wurtzite AlAs [P63mc] by PET-OMAD-S+D3(BJ) (machine-learned potential) → compression modulus 70 GPa [measured: AlAs (zincblende, F-43m): bulk modulus = 77 GPa]